First-principles data

- monoclinic TlNbO4 (#15), temperature: 300: Boltzmann equation in r2SCAN mean lattice thermal conductivity in r2SCAN at 300 K 2.33 W/(m K), lattice thermal conductivity in its worst direction at 300 K by the Boltzmann equation in r2SCAN 1.27 W/(m K), ratio of the best direction's lattice thermal conductivity to the worst's at 300 K by the Boltzmann equation in r2SCAN 2.38, mean width of the phonons, as a share of their frequency, at 300 K by the Boltzmann equation in r2SCAN 5.18 %, share of the lattice thermal conductivity that is tunnelling between modes at 300 K by the Boltzmann equation in r2SCAN 22.10 %
- tetragonal ordered Mg0.75Zn0.25Te (#121), temperature: 300: Boltzmann equation in r2SCAN mean lattice thermal conductivity in r2SCAN at 300 K 12.1 W/(m K), lattice thermal conductivity in its worst direction at 300 K by the Boltzmann equation in r2SCAN 12.04 W/(m K), ratio of the best direction's lattice thermal conductivity to the worst's at 300 K by the Boltzmann equation in r2SCAN 1.01, mean width of the phonons, as a share of their frequency, at 300 K by the Boltzmann equation in r2SCAN 0.92 %, share of the lattice thermal conductivity that is tunnelling between modes at 300 K by the Boltzmann equation in r2SCAN 0.73 %
- tetragonal Cd2SnSiP4 (#82), temperature: 300: Boltzmann equation in r2SCAN mean lattice thermal conductivity in r2SCAN at 300 K 12.06 W/(m K), lattice thermal conductivity in its worst direction at 300 K by the Boltzmann equation in r2SCAN 10.99 W/(m K), ratio of the best direction's lattice thermal conductivity to the worst's at 300 K by the Boltzmann equation in r2SCAN 1.15, mean width of the phonons, as a share of their frequency, at 300 K by the Boltzmann equation in r2SCAN 1.00 %, share of the lattice thermal conductivity that is tunnelling between modes at 300 K by the Boltzmann equation in r2SCAN 0.47 %
- monoclinic CaLaMgTaO6 (#4), temperature: 300: Boltzmann equation in r2SCAN mean lattice thermal conductivity in r2SCAN at 300 K 3.67 W/(m K), lattice thermal conductivity in its worst direction at 300 K by the Boltzmann equation in r2SCAN 3.42 W/(m K), ratio of the best direction's lattice thermal conductivity to the worst's at 300 K by the Boltzmann equation in r2SCAN 1.18, mean width of the phonons, as a share of their frequency, at 300 K by the Boltzmann equation in r2SCAN 2.44 %, share of the lattice thermal conductivity that is tunnelling between modes at 300 K by the Boltzmann equation in r2SCAN 12.32 %
- orthorhombic La2SnO5 (#62), temperature: 300: Boltzmann equation in r2SCAN mean lattice thermal conductivity in r2SCAN at 300 K 4.62 W/(m K), lattice thermal conductivity in its worst direction at 300 K by the Boltzmann equation in r2SCAN 3.15 W/(m K), ratio of the best direction's lattice thermal conductivity to the worst's at 300 K by the Boltzmann equation in r2SCAN 2.26, mean width of the phonons, as a share of their frequency, at 300 K by the Boltzmann equation in r2SCAN 2.61 %, share of the lattice thermal conductivity that is tunnelling between modes at 300 K by the Boltzmann equation in r2SCAN 9.38 %
- rhombohedral V3MoO6 (#155), temperature: 300: Boltzmann equation in r2SCAN (remark: without scattering by electrons or spins) mean lattice thermal conductivity in r2SCAN at 300 K 11.46 W/(m K), lattice thermal conductivity in its worst direction at 300 K by the Boltzmann equation in r2SCAN 9.06 W/(m K), ratio of the best direction's lattice thermal conductivity to the worst's at 300 K by the Boltzmann equation in r2SCAN 1.80
- orthorhombic Mg4TiN4 (#63), temperature: 300: Boltzmann equation in r2SCAN mean lattice thermal conductivity in r2SCAN at 300 K 13.99 W/(m K), lattice thermal conductivity in its worst direction at 300 K by the Boltzmann equation in r2SCAN 12.27 W/(m K), ratio of the best direction's lattice thermal conductivity to the worst's at 300 K by the Boltzmann equation in r2SCAN 1.25, mean width of the phonons, as a share of their frequency, at 300 K by the Boltzmann equation in r2SCAN 1.58 %, share of the lattice thermal conductivity that is tunnelling between modes at 300 K by the Boltzmann equation in r2SCAN 4.35 %
- tetragonal Sc2GeSe (#141), temperature: 300: Boltzmann equation in r2SCAN (remark: without scattering by electrons; metallic, and in good metals electrons carry most of the heat; the lattice part leaves out scattering by electrons, so may be too high) mean lattice thermal conductivity in r2SCAN at 300 K 24.0 W/(m K), lattice thermal conductivity in its worst direction at 300 K by the Boltzmann equation in r2SCAN 17.85 W/(m K), ratio of the best direction's lattice thermal conductivity to the worst's at 300 K by the Boltzmann equation in r2SCAN 1.52
- monoclinic Cu2ZnSiTe2Se2 (#5), temperature: 300: Boltzmann equation in r2SCAN mean lattice thermal conductivity in r2SCAN at 300 K 3.8 W/(m K), lattice thermal conductivity in its worst direction at 300 K by the Boltzmann equation in r2SCAN 3.32 W/(m K), ratio of the best direction's lattice thermal conductivity to the worst's at 300 K by the Boltzmann equation in r2SCAN 1.30, mean width of the phonons, as a share of their frequency, at 300 K by the Boltzmann equation in r2SCAN 2.81 %, share of the lattice thermal conductivity that is tunnelling between modes at 300 K by the Boltzmann equation in r2SCAN 2.94 %
- monoclinic Sr2La2O5 (#15), temperature: 300: Boltzmann equation in r2SCAN mean lattice thermal conductivity in r2SCAN at 300 K 3.04 W/(m K), lattice thermal conductivity in its worst direction at 300 K by the Boltzmann equation in r2SCAN 1.86 W/(m K), ratio of the best direction's lattice thermal conductivity to the worst's at 300 K by the Boltzmann equation in r2SCAN 2.55, mean width of the phonons, as a share of their frequency, at 300 K by the Boltzmann equation in r2SCAN 4.11 %, share of the lattice thermal conductivity that is tunnelling between modes at 300 K by the Boltzmann equation in r2SCAN 14.57 %
- warwickite-type MgScO(BO3), temperature: 300: Boltzmann equation in r2SCAN mean lattice thermal conductivity in r2SCAN at 300 K 6.36 W/(m K), lattice thermal conductivity in its worst direction at 300 K by the Boltzmann equation in r2SCAN 4.71 W/(m K), ratio of the best direction's lattice thermal conductivity to the worst's at 300 K by the Boltzmann equation in r2SCAN 1.77, mean width of the phonons, as a share of their frequency, at 300 K by the Boltzmann equation in r2SCAN 2.21 %, share of the lattice thermal conductivity that is tunnelling between modes at 300 K by the Boltzmann equation in r2SCAN 10.09 %
- orthorhombic BeSiN2 (#33), temperature: 300: Boltzmann equation in r2SCAN mean lattice thermal conductivity in r2SCAN at 300 K 145.15 W/(m K), lattice thermal conductivity in its worst direction at 300 K by the Boltzmann equation in r2SCAN 140.57 W/(m K), ratio of the best direction's lattice thermal conductivity to the worst's at 300 K by the Boltzmann equation in r2SCAN 1.05, mean width of the phonons, as a share of their frequency, at 300 K by the Boltzmann equation in r2SCAN 0.16 %, share of the lattice thermal conductivity that is tunnelling between modes at 300 K by the Boltzmann equation in r2SCAN 0.16 %
- trigonal YAlTeO6 (#149), temperature: 300: Boltzmann equation in r2SCAN mean lattice thermal conductivity in r2SCAN at 300 K 13.01 W/(m K), lattice thermal conductivity in its worst direction at 300 K by the Boltzmann equation in r2SCAN 10.94 W/(m K), ratio of the best direction's lattice thermal conductivity to the worst's at 300 K by the Boltzmann equation in r2SCAN 1.28, mean width of the phonons, as a share of their frequency, at 300 K by the Boltzmann equation in r2SCAN 0.89 %, share of the lattice thermal conductivity that is tunnelling between modes at 300 K by the Boltzmann equation in r2SCAN 1.30 %
- defect chalcopyrite ZnGa2Te4 (#82), temperature: 300: Boltzmann equation in r2SCAN mean lattice thermal conductivity in r2SCAN at 300 K 5.58 W/(m K), lattice thermal conductivity in its worst direction at 300 K by the Boltzmann equation in r2SCAN 5.27 W/(m K), ratio of the best direction's lattice thermal conductivity to the worst's at 300 K by the Boltzmann equation in r2SCAN 1.17, mean width of the phonons, as a share of their frequency, at 300 K by the Boltzmann equation in r2SCAN 0.81 %, share of the lattice thermal conductivity that is tunnelling between modes at 300 K by the Boltzmann equation in r2SCAN 0.73 %
- orthorhombic ordered Mg0.25Zn0.75O (#31), temperature: 300: Boltzmann equation in r2SCAN mean lattice thermal conductivity in r2SCAN at 300 K 27.24 W/(m K), lattice thermal conductivity in its worst direction at 300 K by the Boltzmann equation in r2SCAN 25.27 W/(m K), ratio of the best direction's lattice thermal conductivity to the worst's at 300 K by the Boltzmann equation in r2SCAN 1.20, mean width of the phonons, as a share of their frequency, at 300 K by the Boltzmann equation in r2SCAN 1.02 %, share of the lattice thermal conductivity that is tunnelling between modes at 300 K by the Boltzmann equation in r2SCAN 1.00 %
- Al2GeSe (Pna21), temperature: 300: Boltzmann equation in r2SCAN mean lattice thermal conductivity in r2SCAN at 300 K 18.87 W/(m K), lattice thermal conductivity in its worst direction at 300 K by the Boltzmann equation in r2SCAN 17.93 W/(m K), ratio of the best direction's lattice thermal conductivity to the worst's at 300 K by the Boltzmann equation in r2SCAN 1.10, mean width of the phonons, as a share of their frequency, in r2SCAN at 300 K 0.7 %, share of the lattice thermal conductivity that is tunnelling between modes at 300 K by the Boltzmann equation in r2SCAN 0.96 %
- PtSnO4 (P2/m), temperature: 300: Boltzmann equation in r2SCAN mean lattice thermal conductivity in r2SCAN at 300 K 28.63 W/(m K), lattice thermal conductivity in its worst direction at 300 K by the Boltzmann equation in r2SCAN 20.06 W/(m K), ratio of the best direction's lattice thermal conductivity to the worst's at 300 K by the Boltzmann equation in r2SCAN 2.16, mean width of the phonons, as a share of their frequency, at 300 K by the Boltzmann equation in r2SCAN 0.92 %, share of the lattice thermal conductivity that is tunnelling between modes at 300 K by the Boltzmann equation in r2SCAN 0.72 %
- trigonal La2GeH2 (#164), temperature: 300: Boltzmann equation in r2SCAN (remark: without scattering by electrons) mean lattice thermal conductivity in r2SCAN at 300 K 5.61 W/(m K), lattice thermal conductivity in its worst direction at 300 K by the Boltzmann equation in r2SCAN 4.99 W/(m K), ratio of the best direction's lattice thermal conductivity to the worst's at 300 K by the Boltzmann equation in r2SCAN 1.19
- orthorhombic Ca4HfZrO8 (#55), temperature: 300: Boltzmann equation in r2SCAN mean lattice thermal conductivity in r2SCAN at 300 K 7.03 W/(m K), lattice thermal conductivity in its worst direction at 300 K by the Boltzmann equation in r2SCAN 5.44 W/(m K), ratio of the best direction's lattice thermal conductivity to the worst's at 300 K by the Boltzmann equation in r2SCAN 1.87, mean width of the phonons, as a share of their frequency, at 300 K by the Boltzmann equation in r2SCAN 2.02 %, share of the lattice thermal conductivity that is tunnelling between modes at 300 K by the Boltzmann equation in r2SCAN 8.62 %
- GaSiO3 (P1), temperature: 300: Boltzmann equation in r2SCAN mean lattice thermal conductivity in r2SCAN at 300 K 1.06 W/(m K), lattice thermal conductivity in its worst direction at 300 K by the Boltzmann equation in r2SCAN 0.72 W/(m K), ratio of the best direction's lattice thermal conductivity to the worst's at 300 K by the Boltzmann equation in r2SCAN 2.05, mean width of the phonons, as a share of their frequency, at 300 K by the Boltzmann equation in r2SCAN 5.61 %, share of the lattice thermal conductivity that is tunnelling between modes at 300 K by the Boltzmann equation in r2SCAN 46.95 %
- tetragonal MnSnO4 (#109), temperature: 300: Boltzmann equation in r2SCAN (remark: without scattering by spins) mean lattice thermal conductivity in r2SCAN at 300 K 19.25 W/(m K), lattice thermal conductivity in its worst direction at 300 K by the Boltzmann equation in r2SCAN 16.55 W/(m K), ratio of the best direction's lattice thermal conductivity to the worst's at 300 K by the Boltzmann equation in r2SCAN 1.49
- monoclinic PbZrO4 (#13), temperature: 300: Boltzmann equation in r2SCAN mean lattice thermal conductivity in r2SCAN at 300 K 8.86 W/(m K), lattice thermal conductivity in its worst direction at 300 K by the Boltzmann equation in r2SCAN 6.82 W/(m K), ratio of the best direction's lattice thermal conductivity to the worst's at 300 K by the Boltzmann equation in r2SCAN 1.52, mean width of the phonons, as a share of their frequency, at 300 K by the Boltzmann equation in r2SCAN 1.75 %, share of the lattice thermal conductivity that is tunnelling between modes at 300 K by the Boltzmann equation in r2SCAN 4.16 %
- rhombohedral Ba3Sr4O7 (#166), temperature: 300: Boltzmann equation in r2SCAN mean lattice thermal conductivity in r2SCAN at 300 K 3.72 W/(m K), lattice thermal conductivity in its worst direction at 300 K by the Boltzmann equation in r2SCAN 3.47 W/(m K), ratio of the best direction's lattice thermal conductivity to the worst's at 300 K by the Boltzmann equation in r2SCAN 1.11, mean width of the phonons, as a share of their frequency, at 300 K by the Boltzmann equation in r2SCAN 4.28 %
- monoclinic Y3GaS2 (#12), temperature: 300: Boltzmann equation in r2SCAN (remark: without scattering by electrons; metallic, and in good metals electrons carry most of the heat; the lattice part leaves out scattering by electrons, so may be too high) mean lattice thermal conductivity in r2SCAN at 300 K 7.9 W/(m K), lattice thermal conductivity in its worst direction at 300 K by the Boltzmann equation in r2SCAN 6.81 W/(m K), ratio of the best direction's lattice thermal conductivity to the worst's at 300 K by the Boltzmann equation in r2SCAN 1.31
- tetragonal NaZn2InTe4 (#82), temperature: 300: Boltzmann equation in r2SCAN mean lattice thermal conductivity in r2SCAN at 300 K 2.35 W/(m K), lattice thermal conductivity in its worst direction at 300 K by the Boltzmann equation in r2SCAN 2.06 W/(m K), ratio of the best direction's lattice thermal conductivity to the worst's at 300 K by the Boltzmann equation in r2SCAN 1.21, mean width of the phonons, as a share of their frequency, at 300 K by the Boltzmann equation in r2SCAN 1.75 %, share of the lattice thermal conductivity that is tunnelling between modes at 300 K by the Boltzmann equation in r2SCAN 3.01 %
- rhombohedral ordered Sr0.8Ca0.2O (#166), temperature: 300: Boltzmann equation in r2SCAN mean lattice thermal conductivity in r2SCAN at 300 K 7.3 W/(m K), lattice thermal conductivity in its worst direction at 300 K by the Boltzmann equation in r2SCAN 6.80 W/(m K), ratio of the best direction's lattice thermal conductivity to the worst's at 300 K by the Boltzmann equation in r2SCAN 1.11, mean width of the phonons, as a share of their frequency, at 300 K by the Boltzmann equation in r2SCAN 2.80 %, share of the lattice thermal conductivity that is tunnelling between modes at 300 K by the Boltzmann equation in r2SCAN 4.86 %
- monoclinic K2MnCr2S6 (#8), temperature: 300: Boltzmann equation in r2SCAN (remark: without scattering by spins) mean lattice thermal conductivity in r2SCAN at 300 K 4.55 W/(m K), lattice thermal conductivity in its worst direction at 300 K by the Boltzmann equation in r2SCAN 1.82 W/(m K), ratio of the best direction's lattice thermal conductivity to the worst's at 300 K by the Boltzmann equation in r2SCAN 3.30
- orthorhombic ordered MgTe0.75Se0.25 (#31), temperature: 300: Boltzmann equation in r2SCAN mean lattice thermal conductivity in r2SCAN at 300 K 8.71 W/(m K), lattice thermal conductivity in its worst direction at 300 K by the Boltzmann equation in r2SCAN 7.97 W/(m K), ratio of the best direction's lattice thermal conductivity to the worst's at 300 K by the Boltzmann equation in r2SCAN 1.24, mean width of the phonons, as a share of their frequency, at 300 K by the Boltzmann equation in r2SCAN 0.76 %, share of the lattice thermal conductivity that is tunnelling between modes at 300 K by the Boltzmann equation in r2SCAN 1.04 %
- orthorhombic ordered Mg0.5Zn0.5O (#33), temperature: 300: Boltzmann equation in r2SCAN mean lattice thermal conductivity in r2SCAN at 300 K 24.93 W/(m K), lattice thermal conductivity in its worst direction at 300 K by the Boltzmann equation in r2SCAN 23.62 W/(m K), ratio of the best direction's lattice thermal conductivity to the worst's at 300 K by the Boltzmann equation in r2SCAN 1.14, mean width of the phonons, as a share of their frequency, at 300 K by the Boltzmann equation in r2SCAN 0.87 %, share of the lattice thermal conductivity that is tunnelling between modes at 300 K by the Boltzmann equation in r2SCAN 1.01 %
- cubic La3ScO6 (#206), temperature: 300: Boltzmann equation in r2SCAN mean lattice thermal conductivity in r2SCAN at 300 K 2.63 W/(m K), lattice thermal conductivity in its worst direction at 300 K by the Boltzmann equation in r2SCAN 2.63 W/(m K), ratio of the best direction's lattice thermal conductivity to the worst's at 300 K by the Boltzmann equation in r2SCAN 1.00, mean width of the phonons, as a share of their frequency, at 300 K by the Boltzmann equation in r2SCAN 4.80 %, share of the lattice thermal conductivity that is tunnelling between modes at 300 K by the Boltzmann equation in r2SCAN 21.77 %